Simulation summary

PBEsol on rescaled r2SCAN geometries run on Mo (Im3̄m), (100) cleavage through a layer of substitutional Li on Mo sites, Γ_Li = 2.52 nm⁻² (1 per 4 primitive 2D cells), cell charge q = 0, cleaved between atomic planes spaced by 1.58 Å (remark: not checked against measurements; may be of another magnetic state) finished: relaxed work of separation (both faces together) = 6.04 J/m²
r2SCAN+rVV10 on r2SCAN geometries run on MoP (P6̄m2), cleavage fracture on (101̄1) planes, WC prototype, cleavage through the 1.75 Å interlayer gap, complementary Mo and P terminations (remark: not checked against measurements; r2SCAN probably overstates the clean faces' magnetism) finished: relaxed work of separation (both faces together, in the 1×1 cell) = 4.73 J/m², rigid work of separation (both faces together, unrelaxed) = 5.28 J/m², peak traction (in rigid separation, estimated at r2SCAN's peak opening) = 38.3 GPa
RPBE on rescaled r2SCAN geometries run on Ir (Fm-3m), cleavage through a sheet of Pb on Ir sites in the (111) plane, 3.91 Pb per nm² or 1 per 4 primitive cells of the plane, neutral cell, cut between atomic planes 2.22 Å apart (remark: not checked against measurements) finished: relaxed work of separation (both faces together) = 2.19 J/m²
r2SCAN+rVV10 on r2SCAN geometries run on SiO₂ (P4₁2₁2), cleavage fracture on (101) planes, α-cristobalite structure, cut between atomic planes 0.43 Å apart, with O outermost on both sides (remark: not checked against measurements; may depend on the slab's thickness; the slab may have begun to change phase, so it may depend on the thickness; the clean faces are a reconstruction, which may need heat to form) finished: relaxed work of separation (both faces together, in the 1×1 cell) = 1.903 J/m²
r2SCAN meta-GGA run on Cu₃Sn (Pmmn), cleavage fracture on (010) planes, D0ₐ (b < c < a), cut across a 2.14 Å interplanar spacing, both faces terminated by Cu and Sn together (remark: not checked against measurements) finished: relaxed work of separation (both faces together, in the 1×1 cell) = 2.09 J/m², rigid work of separation (both faces together, unrelaxed) = 2.26 J/m², peak traction (in rigid separation) = 17.0 GPa, opening at the peak traction = 0.53 Å, rigid work of separation per broken bond = 0.31 eV
PBEsol on rescaled r2SCAN geometries run on PbS (Fm3̄m), cleavage fracture on (111) planes, cleavage between adjacent Pb and S planes spaced 1.73 Å apart (remark: not checked against measurements; may be of another magnetic state; may depend on the slab's thickness) finished: relaxed work of separation (both faces together, in the 1×1 cell) = 2.11 J/m², rigid work of separation (both faces together, unrelaxed) = 2.86 J/m²
PBEsol on rescaled r2SCAN geometries run on SrO (Fm3̄m), cleavage fracture on (110) planes, stepped cleavage surface, 5.16 Å × 7.30 Å surface cell (remark: not checked against measurements) finished: relaxed work of separation (both faces together, for the lowest structure found in r2SCAN) = 1.825 J/m²
HSE06 on r2SCAN geometries run on BeSe (F-43m), cleavage on the (110) plane, cut between atomic planes 1.83 Å apart, with Be and Se outermost on both sides (remark: not checked against measurements) finished: relaxed work of separation (both faces together, in the 1×1 cell) = 1.079 J/m²
r2SCAN+rVV10 on r2SCAN geometries run on Ru (P6₃/mmc), (0001) cleavage through a layer of substitutional Ta on Ru sites, Γ_Ta = 5.26 nm⁻² (1 per 3 primitive 2D cells), cell charge q = 0, cleaved between atomic planes spaced by 2.13 Å (remark: not checked against measurements) finished: relaxed work of separation (both faces together) = 6.27 J/m²
PBEsol on rescaled r2SCAN geometries run on TiSi2 (P6222), cleavage on the (01-12) plane, C40 structure, cut between atomic planes 0.44 Å apart, with 1 Si per cell outermost on one side and 2 Si per cell on the other (remark: not checked against measurements; may be of another magnetic state) finished: relaxed work of separation (both faces together, in the 1×1 cell) = 4.52 J/m², rigid work of separation (both faces together, unrelaxed) = 4.97 J/m², peak traction (in rigid separation, estimated at r2SCAN's peak opening) = 32.3 GPa
r2SCAN+rVV10 on r2SCAN geometries run on BP (F4̄3m), cleavage fracture on (110) planes, both surfaces B–P terminated, initial interplanar distance 1.60 Å at the cleavage plane (remark: not checked against measurements) finished: relaxed work of separation (both faces together, in the 1×1 cell) = 4.59 J/m², rigid work of separation (both faces together, unrelaxed) = 6.43 J/m², peak traction (in rigid separation, estimated at r2SCAN's peak opening) = 46.4 GPa
r2SCAN meta-GGA run on VN (Fm3̄m), cleavage fracture on (110) planes, both surfaces V–N terminated, initial interplanar distance 1.45 Å at the cleavage plane (remark: not checked against measurements; a lower magnetic state may have been missed; in r2SCAN the structure is unstable, or nearly so, even before it's strained; may depend on the slab's thickness; r2SCAN probably overstates the clean faces' magnetism) finished: relaxed work of separation (both faces together, in the 1×1 cell) = 2.83 J/m²
PBEsol on rescaled r2SCAN geometries run on Os (P6₃/mmc), cleavage fracture on (0001) planes, bulk interplanar distance at the cut d = 2.16 Å (remark: not checked against measurements) finished: relaxed work of separation (both faces together, in the 1×1 cell) = 6.80 J/m², rigid work of separation (both faces together, unrelaxed) = 7.00 J/m², peak traction (in rigid separation, estimated at r2SCAN's peak opening) = 50.6 GPa
PBEsol on rescaled r2SCAN geometries run on SiC (F4̄3m), cleavage fracture on (100) planes, cleaved across a 1.09 Å interlayer gap, one face Si-terminated and the other C-terminated, surface reconstruction in a 4.35 Å × 4.35 Å supercell (remark: not checked against measurements; may depend on the slab's thickness) finished: relaxed work of separation (both faces together, for the lowest structure found in r2SCAN) = 6.80 J/m²
PBEsol on rescaled r2SCAN geometries run on AlP (F-43m), cleavage on the (111) plane, with a stepped cut in a cell of 7.74 × 7.74 Å at 60° (remark: not checked against measurements; may depend on the slab's thickness) finished: relaxed work of separation (both faces together, for the lowest structure found in r2SCAN) = 2.24 J/m²
HSE06 on r2SCAN geometries run on BaTiO₃ (P4mm), cleavage fracture on (110) planes, tetragonal perovskite, cut through one atomic plane with its atoms divided between the two faces, O-terminated on both (remark: not checked against measurements; in r2SCAN the structure is unstable, or nearly so, even before it's strained; may depend on the slab's thickness) finished: relaxed work of separation (both faces together, in the 1×1 cell) = 2.12 J/m²